- gas-phase reaction SiH2Br2 + H2O → SiH2Br(OH) + HBr: CCSD(T)//PBE0-D3(BJ) (remark: not checked against measurements; the barrier from the reactants' complex may be much higher) activation enthalpy at 298 K (one step, from separated reactants) 52.4 kJ/mol
- the gas-phase reaction MoH2Cp2 + Si(NH2)4 → MoH(NH2)Cp2 + SiH(NH2)3, second reactant: a molecular model of an amino group; surface modeled: silicon nitride: PBE0-D3(BJ)//ωB97X-D3(BJ) (remark: not checked against measurements) activation enthalpy at 298 K (from separated reactants, singlet path) 212.4 kJ/mol
- gas-phase reaction AsH2(tBu) + HF → AsH(tBu)F + H2: ωB97M(2)//PBE0-D3(BJ) (remark: not checked against measurements; the barrier from the reactants' complex may be much higher) activation enthalpy at 298 K (one step, from separated reactants) 206.3 kJ/mol
- gas-phase reaction HfCpCl3 + cyclo[CH2SiH2CH2SiH2] → Hf(CH2SiH2CH2SiH2(cyclo[CHCHCHCHCH]))Cl3, second reactant: a molecular model of a carbosilane ring of two Si; surface modeled: a low-k organosilicate: PBE0-D3(BJ)//ωB97X-D3(BJ) (remark: not checked against measurements; another of the model's groups binds in the highest saddle, which may lie too low) activation enthalpy at 298 K (from separated reactants, singlet path) 193.1 kJ/mol
- gas-phase reaction Ti(OiPr)4 + HF → TiF(OiPr)3 + iPrOH: ωB97M(2)//PBE0-D3(BJ) (remark: not checked against measurements; the reactants first form a complex; the barrier from the reactants' complex may be much higher) activation enthalpy at 298 K (one step, from separated reactants) -25.5 kJ/mol
- protolytic elimination of HCl from WCl₅ + HCOOH to form W(HCOO)Cl₄ in the gas phase: ωB97M-V//ωB97X-D3(BJ) (remark: this method missed its lab check on activation energies; strong spin-orbit coupling is left out) activation enthalpy at 298 K (from separated reactants, doublet path) -1.3 kJ/mol
- gas-phase silyl group transfer between SiHCl₃ and Si₂H₆ producing SiH₃SiHCl₂ and SiH₃Cl: PBE0-D3(BJ)//ωB97X-D3(BJ) (remark: not checked against measurements) activation enthalpy at 298 K (from separated reactants, singlet path) 219.9 kJ/mol
- gas-phase reaction Ti(CH3CH(CH3)O)4 → Ti(CH3CH(CH3)O)3(CH3) + CH3CHO: optB88-vdW//PBE0-D3(BJ) (remark: the same calculation in ωB97M-V missed its lab check on main-group barriers) activation enthalpy at 298 K (one step) 212.2 kJ/mol
- gas-phase silyl group transfer between RhCl(CO)₂ and Si₂H₆ producing Rh(SiH₃)(CO)₂ and SiH₃Cl: PW6B95-D3(BJ)//ωB97X-D3(BJ) (remark: not checked against measurements; the saddle lies below the separated products) activation enthalpy at 298 K (from separated reactants, singlet path) -94.4 kJ/mol
- gas-phase reaction Mo(OiPr)6 + H2O → Mo(OH)(OiPr)5 + iPrOH: r2SCAN-D4//PBE0-D3(BJ) (remark: not checked against measurements; the barrier from the reactants' complex may be much higher) activation enthalpy at 298 K (one step, from separated reactants) 56.5 kJ/mol
- gas-phase reaction NbI5 + NH3 → NbI4(NH2) + HI: ωB97M(2)//ωB97M-V (remark: not checked against measurements; the barrier from the reactants' complex may be much higher) activation enthalpy at 298 K (one step, from separated reactants) 44.9 kJ/mol
- gas-phase reaction P(NEt2)3 + NH3 → P(NH2)(NEt2)2 + HNEt2: PBE0-D3(BJ) (remark: not checked against measurements; the barrier from the reactants' complex may be much higher) activation enthalpy at 298 K (one step, from separated reactants) 205.7 kJ/mol, activation entropy at 298 K and 1 bar (one step, from separated reactants) -171 J/(mol K)
- gas-phase ligand-exchange reaction InF₃ + Si₂H₆ → InHF₂ + SiH₃SiH₂F: PW6B95-D3(BJ)//ωB97X-D3(BJ) (remark: not checked against measurements) activation enthalpy at 298 K (from separated reactants, singlet path) -15.7 kJ/mol
- the gas-phase ligand exchange In(CH3)3 + SiH(CH3)3 → InH(CH3)2 + Si(CH3)4: r2SCAN-D4//ωB97X-D3(BJ) (remark: not checked against measurements) activation enthalpy at 298 K (from separated reactants, singlet path) 119.9 kJ/mol
- gas-phase silyl group transfer between HfF₄ and SiH₂Cl₂ producing Hf(SiHCl₂)F₃ and HF: PW6B95-D3(BJ)//ωB97X-D3(BJ) (remark: not checked against measurements; the saddle lies below the separated products) activation enthalpy at 298 K (from separated reactants, singlet path) 193.3 kJ/mol
- gas-phase ligand-exchange reaction SiBr₄ + Si₂H₆ → SiHBr₃ + SiH₃SiH₂Br: ωB97M-V//ωB97X-D3(BJ) (remark: not checked against measurements) activation enthalpy at 298 K (from separated reactants, singlet path) 174.2 kJ/mol
- gas-phase reaction GaEt3 + H2O → GaEt2(OH) + C2H6: r2SCAN-D4//PBE0-D3(BJ) (remark: not checked against measurements; the barrier from the reactants' complex may be much higher) activation enthalpy at 298 K (one step, from separated reactants) 22.6 kJ/mol
- the gas-phase reaction GaH3 → GaH + H2: ωB97M(2)//PBE0-D3(BJ) (remark: not checked against measurements) activation enthalpy at 298 K (one step) 248.2 kJ/mol
- gas-phase oxidative addition Ru(C2H5)Cp(CO) + HCl → RuH(C2H5)CpCl(CO): r2SCAN-D4//ωB97X-D3(BJ) (remark: the same calculation in ωB97M-V missed its lab check on activation energies) activation enthalpy at 298 K (from separated reactants, singlet path) 25.5 kJ/mol
- abstraction MoCl₄(g) + H(g) → MoCl₃(g) + HCl(g): ωB97M-V//ωB97X-D3(BJ) (remark: this method missed its lab check on activation energies) activation enthalpy at 298 K (from separated reactants, quartet path) -9.3 kJ/mol
- gas-phase reaction GaMe2(NHiPr) → GaMe2(NH2) + propene: CCSD(T)//PBE0-D3(BJ) (remark: not checked against measurements) activation enthalpy at 298 K (one step) 298.6 kJ/mol
- gas-phase reaction TeEt2 → TeHEt + C2H4: CCSD(T)//PBE0-D3(BJ) (remark: not checked against measurements) activation enthalpy at 298 K (one step) 232.9 kJ/mol
- the gas-phase reaction Si2H6 → SiH(SiH3) + H2: r2SCAN-D4//PBE0-D3(BJ) (remark: the same calculation in ωB97M-V missed its lab check; the saddle lies below the separated products) activation enthalpy at 298 K (one step) 198.3 kJ/mol
- the gas-phase reaction Ni(dmap)2 → NiH(dmap) + CH3N(CH3)CH2C(CH3)O, dmap: 1-dimethylamino-2-propoxide: PBE0-D3(BJ)//ωB97M-V (remark: the same calculation in ωB97M-V missed its lab check on main-group barriers; the saddle lies below the separated products; a ground state's spin is unsure; the products need a change of spin) activation enthalpy at 298 K (one step) 153.1 kJ/mol